Calculated properties

MgMnSiO5 (space group P-1); r2SCAN+U; single-crystal elastic constant C11: 286 GPa; single-crystal elastic constant C12: 99.5 GPa; single-crystal elastic constant C13: 57.9 GPa; single-crystal elastic constant C22: 292 GPa; single-crystal elastic constant C23: 96.7 GPa; single-crystal elastic constant C33: 283 GPa
CdPbK$_2$O$_4$ (space group P2/m, No. 10); DFT-r2SCAN; m$_e$* (14° from [100]): 0.35 m_0; electron m* (∥ b): 0.36 m_0; electron effective mass in a direction tilted 14 degrees from the perpendicular to the ab plane: 0.47 m_0
Sn$_6$PTe$_3$S$_2$ (space group C2/m, No. 12); r2SCAN+rVV10; single-crystal elastic constant C44: 40.4 GPa; single-crystal elastic constant C55: 42.0 GPa; single-crystal elastic constant C66: 25.4 GPa; single-crystal elastic constant C15: -18.0 GPa; single-crystal elastic constant C25: 16.7 GPa; single-crystal elastic constant C35: -1.1 GPa
Fr$_2$LiIrC$_6$N$_6$ (space group Fm-3m, No. 225); r2SCAN + spin-orbit coupling; hole-band spin splitting: 0.00 meV; k-linear spin-splitting coefficient of the valence band: 0.00 eV Å; spin-splitting energy ΔE (CB): 0.00 meV; spin-splitting strength α in the conduction band: 0.00 eV Å
Zn$_5$Cu (space group P-62m, No. 189); DFT-r2SCAN (remark: metallic, and in good metals electrons carry most of the heat); bulk-to-shear modulus ratio: 1.75; longitudinal wave velocity: 4.88 km/s; v$_t$: 2.78 km/s; average elastic wave velocity v$_m$: 3.09 km/s; T$_D$: 387 K; theoretical minimum κ$_L$: 1.0 W/m·K
Co$_3$Mn (space group Immm, No. 71); DFT-r2SCAN; slope of ln(magnetic moment) vs. ln(volume): 0.43; B: 180 GPa
InY$_5$Ge$_2$ (space group I4/mcm, No. 140); DFT-r2SCAN; Ge 4s orbital occupancy per atom: 1.4; centre of gravity of the occupied Ge 4s states with respect to the Fermi energy: -8.55 eV; Ge 4p orbital occupancy per atom: 3.2; centre of gravity of the occupied Ge 4p states with respect to the Fermi energy: -2.34 eV
OsBa$_3$LiO$_6$ (space group R-3c, No. 167); r2SCAN shifted to the HSE06 gap; direct-transition absorption onset at α = 1 × 10⁴ cm⁻¹: 2.76 eV; calculated absorption threshold measured from the band-gap energy: 0.00 eV; direct-transition absorption onset at α = 10 × 10⁴ cm⁻¹: 2.87 eV; direct-transition absorption coefficient α(589 nm): 0.00 per μm; ideal solar cell efficiency η (thickness L = 0.5 μm, direct absorption): 5.2 %
Zn$_2$Au$_4$CuGe (space group R-3m, No. 166); DFT-r2SCAN; absolute value of eQV_zz/h at the zinc nucleus: 7.00 MHz; maximum zinc nuclear quadrupole resonance (NQR) frequency: 2.10 MHz; electric field gradient V$_{zz}$ at Ge: 3.26 ×10²¹ V/m²; EFG asymmetry parameter η at the Ge site: 0.00; absolute value of eQV_zz/h at the germanium nucleus: 15.4 MHz; maximum germanium nuclear quadrupole resonance (NQR) frequency: 2.57 MHz
MgNa$_4$F$_6$ (space group R-3c, No. 167); DFT-r2SCAN; mean Bader atomic volume of sodium: 8.3 Å3; mean Bader atomic volume of magnesium: 4.2 Å3; mean Bader atomic volume of fluorine: 15.8 Å3
Cu$_3$Li$_2$SbO$_8$ (space group R-3, No. 148); DFT-r2SCAN; average volume per atom: 11 Å^3/atom
Co$_2$CaO$_4$ (space group I4$_1$/a, No. 88); r2SCAN+U shifted to the HSE06 gap; real part of the refractive index at 589 nm with the electric field perpendicular to c: 2.33; index of refraction for c-polarized light (589 nm): 2.82
Bi4(BO3)4(O2) (space group P-1); DFT-r2SCAN; energy above the convex hull: 90 meV/atom; crystal binding energy relative to isolated atoms: 5.07 eV atom⁻¹; density: 5.67 g/cm3; formation enthalpy with spin-orbit coupling: -1.629 eV atom⁻¹
Tl3ZrF7 (space group R3m); DFT-r2SCAN; electron DOS effective mass: 0.80 m_0; CB effective density of states at 300 K: 1.8e+19 cm⁻³; splitting between the lowest and second-lowest conduction bands: 1.80 eV; effective mass of a hole (m*$_h$): 3.3 m_0; effective hole mass for density of states calculations: 6.6 m_0; VB effective density of states at 300 K: 4.3e+20 cm⁻³
TaZr$_2$C$_3$ (space group I4/mmm, No. 139); DFT-r2SCAN; Zr 4d projected DOS at the Fermi level (states/eV per Zr atom): 0.22; Ta 5d projected DOS at the Fermi level (states/eV per Ta atom): 0.33; C 2p projected DOS at the Fermi level (states/eV per C atom): 0.16
Co$_2$BiCsCl$_8$ (space group R-3, No. 148); r2SCAN+U+rVV10 shifted to the HSE06 gap; direct-transition absorption onset at α = 1 × 10⁴ cm⁻¹: 4.12 eV; calculated absorption threshold measured from the band-gap energy: 0.04 eV; direct-transition absorption onset at α = 10 × 10⁴ cm⁻¹: 4.39 eV; direct-transition absorption coefficient α(589 nm): 0.00 per μm; ideal solar cell efficiency η (thickness L = 0.5 μm, direct absorption): 0.0 %
C$_{16}$H$_{14}$N$_4$ (space group P2$_1$/c, No. 14); r2SCAN+rVV10; C 2p orbital occupancy per atom: 2.8; occupied C 2p band center relative to the valence band maximum: -4.45 eV; H 1s orbital occupancy per atom: 0.7; occupied H 1s band center relative to the valence band maximum: -5.27 eV; N 2p orbital occupancy per atom: 3.2; occupied N 2p band center relative to the valence band maximum: -4.51 eV
KNa2GaO3 (space group Pnma); DFT-r2SCAN; single-crystal elastic constant C44: 36.6 GPa; single-crystal elastic constant C55: 39.3 GPa; single-crystal elastic constant C66: 41.8 GPa
Ag3FeO4 (space group I-42m); r2SCAN+U; average volume per atom: 15 Å^3/atom
ZnLuCsTe$_2$Se (space group Cmcm, No. 63); r2SCAN+rVV10; absolute value of eQV_zz/h at the lutetium nucleus: 607 MHz; maximum lutetium nuclear quadrupole resonance (NQR) frequency: 127 MHz; electric field gradient V$_{zz}$ at Zn: -2.67 ×10²¹ V/m²; EFG asymmetry parameter η at the Zn site: 0.06; absolute value of eQV_zz/h at the zinc nucleus: 7.88 MHz; maximum zinc nuclear quadrupole resonance (NQR) frequency: 2.36 MHz
AlIr$_3$La$_2$Si$_4$ (space group P-4m2, No. 115); DFT-r2SCAN; electronic density of states N(E$_F$) with SO coupling: 0.56 per eV per atom; atomisation energy per atom including spin-orbit effects: 5.86 eV atom⁻¹
niobium triselenide (space group P2$_1$/m, No. 11); r2SCAN+rVV10 (remark: metallic, and in good metals electrons carry most of the heat); electronic thermal conductivity at 300 K from the Wiedemann–Franz law (PBEsol): 2.9 W/m·K; bulk-to-shear modulus ratio: 1.67; longitudinal wave velocity: 3.59 km/s; v$_t$: 2.07 km/s; average elastic wave velocity v$_m$: 2.30 km/s; T$_D$: 246 K; theoretical minimum κ$_L$: 0.55 W/m·K
C$_{22}$H$_{34}$CoN$_2$O$_{20}$Zn (space group P-1, No. 2); r2SCAN+U+rVV10; single-crystal elastic constant C45: -3.2 GPa; single-crystal elastic constant C46: 3.2 GPa; single-crystal elastic constant C56: -0.4 GPa
PtCo$_3$ (space group Pmm2, No. 25); DFT-r2SCAN; optical dielectric constant (real part, 633 nm): -12; imaginary dielectric function ε$_2$(633 nm): 36
BeTlRbCl$_4$ (space group P2$_1$/m, No. 11); r2SCAN+rVV10; effective mass of holes in the b direction: 1.2 m_0; hole mass along an axis tilted 2° from [101]: 1.7 m_0; hole mass along an axis tilted 21° from [10−1]: 28 m_0
PrSiP$_3$ (space group Pna2$_1$, No. 33); r2SCAN shifted to the HSE06 gap; index of refraction for a-polarized light (589 nm): 3.78; b-axis refractive index at 589 nm: 3.88; index of refraction for c-polarized light (589 nm): 3.98
PtIrGe (space group F-43m, No. 216); DFT-r2SCAN; average volume per atom: 16 Å^3/atom
HgMgRb$_2$F$_6$ (space group Fm-3m, No. 225); DFT-HSE06; calculated min. direct gap: 5.15 eV; calculated electronic band gap E$_g$ with SOC included: 5.04 eV; calculated spin-orbit-corrected direct band-gap energy: 5.04 eV
Ga$_4$ZnPd$_3$Ba$_2$ (space group P-4m2, No. 115); DFT-r2SCAN; hyperbolic bandwidth: 0.00 eV; avg. Im ε$_{inter}$ for λ from 800 to 2500 nm: 39
URbCs$_2$Se$_4$ (space group P2/m, No. 10); r2SCAN+rVV10 shifted to the HSE06 gap; calculated absorption threshold measured from the band-gap energy: 0.24 eV; direct-transition absorption onset at α = 10 × 10⁴ cm⁻¹: 2.50 eV; direct-transition absorption coefficient α(589 nm): 1.4 per μm; ideal solar cell efficiency η (thickness L = 0.5 μm, direct absorption): 19.9 %
ordered BaMg$_{0.5}$Zn$_{0.5}$ (space group P4/mmm, No. 123); DFT-r2SCAN; hyperbolic bandwidth: 0.00 eV; avg. Im ε$_{inter}$ for λ from 800 to 2500 nm: 22
Ni5Ge (space group Cmme); DFT-r2SCAN; shortest Ni–Ni distance: 2.46 Å; Ni–Ge nearest-neighbor distance: 2.47 Å